According to vdW-DF3-opt2, the BiAgF4(101) surface [P4/mmm] (6.5-Å-thick slab) (remark: doubtful: it includes the strain energy of another functional's geometry) has a specific surface energy of 0.39 J m-2. At the PET-OMat-S (machine-learned potential) level, Al3InAs3Sb [P3m1] shows a formation energy from the elements of -0.30 eV/atom. According to DFT (PBEsol), a rubidium-on-francium substitution (next to 3 Cl and 3 H) in Fr3HCl2 [P-3m1] (site fraction 1/12) has a theoretical largest gap near EF of 2.584 eV and a theoretical energy gap between occupied and unoccupied states of 2.584 eV. At the r2SCAN meta-GGA level, a (111) film of Pb3Yb (approx. thickness 8 Å, Sn instead of the outermost Pb) shows a work function φ of 3.85 eV. According to DFT (PBEsol), the Ga5AgMg4(101) surface [P4/mmm] (8.9-Å-thick slab) (remark: doubtful: the cells may differ in a second way, such as a distortion that only some of them made, so their differences needn't come from the stated change) has a work function φ of 3.93 eV. According to PBEsol+DMFT, a neutral Nb-on-W antisite in NbWMn4 [F-43m] (24-atom cell) has a largest paramagnetic-state d-shell local moment at long times of 0.767 μB and an instantaneous d-shell moment (maximum over sites) of 2.172 μB. According to DFT (PBEsol), W2SrO6 [C2/m] has a V/N of 13.9 Å^3/atom. According to r2SCAN+SOC, Sn4GaAu5 [P1] has a DOS near EF (about ±0.4 eV) of 0.381 states/eV per atom. According to HSE06 hybrid DFT, F substituting for N (4-fold site) in SrHf2N3 [C2/m] (1 in 15) (remark: doubtful: it includes the strain energy of another functional's geometry) has a substitution energy of -0.48 eV. At the HSE06 hybrid DFT level, Y6As4PBi [C2/m] (remark: doubtful: it includes the strain energy of another functional's geometry) shows a formation energy from the elements of -1.68 eV/atom. At the DD-RSH-CAM level, a neutral vacant selenium site (site 5 of 6) in Ga5In3Se6S2 [Pm] (calculated in a cell of 32 atoms) shows a theoretical largest gap near EF of 1.379 eV and a theoretical energy gap between occupied and unoccupied states of 1.379 eV. According to DFT-LDA, a germanium-on-silicon substitution (6-fold site) in CoTiSi4 [R-3m] (site fraction 1/16) (remark: doubtful: it includes the strain energy of another functional's geometry) has a substitution energy of 0.61 eV.